Computed values

According to r2SCAN+rVV10, cubic Cs3SbTe4 (I-43m) has a magnetic moment per atom of 0.00 μB/atom.
According to r2SCAN+D4, monoclinic C6N4Cl4 (C2/m) has a magnetic moment per atom of 0.00 μB/atom.
At the r2SCAN+U level, Ba2CoMnO6 (C2/m) shows a magnetic moment per atom of 0.40 μB/atom.
At the DFT-r2SCAN level, tetragonal URhPdGaGe (P4/nmm) shows a magnetic moment per atom of 0.00 μB/atom.
At the DFT-PBEsol level, tetragonal NiPt3 (I4/mmm) shows a magnetic moment per atom of 0.26 μB/atom.
At the DFT-PBE level, chalcopyrite-type BeSiP2 shows a magnetic moment per atom of 0.00 μB/atom.
According to DFT-PBE, monoclinic Al2SiO2N2 (P21/m) has a magnetic moment per atom of 0.00 μB/atom.
According to DFT-r2SCAN, orthorhombic Zr2NiPt (Amm2) has a magnetic moment per atom of 0.00 μB/atom.
According to r2SCAN+rVV10, rhombohedral CdCN2 (cadmium cyanamide) (R3) has a magnetic moment per atom of 0.00 μB/atom.
At the DFT-r2SCAN level, tetragonal BiCuOTe (bismuth copper oxytelluride) (P4/nmm) shows a magnetic moment per atom of 0.00 μB/atom.
According to DFT-r2SCAN, hexagonal Hf3Ir3B2As (P-6) has a magnetic moment per atom of 0.00 μB/atom.
At the DFT-r2SCAN level, orthorhombic BaCoO2 (Imma) shows a magnetic moment per atom of 0.00 μB/atom.